Simulation summary

GGA-PBEsol run on ZrS2, sheet finished: lattice constant a = 3.633 Å, height between the outermost atoms = 2.900 Å
GGA-PBEsol run on FeMn3Ni7Pt5 [P2] finished: mean distance from Fe to its 12 nearest neighbours = 2.571 Å, mean distance from Mn to its 12 nearest neighbours = 2.608 Å
PBE+D4 run on khatyrkite (Al2Cu), neutral Cu_Al, 24-atom cell finished: density of states within about 0.4 eV of the Fermi level = 0.368 states/eV per atom
LDA run on IrSi2Ti [Pmc2_1], neutral V_Ir, 32-atom cell, from the pure elements (remark: doubtful: it includes the strain energy of another functional's geometry) finished: defect formation energy = 1.9 eV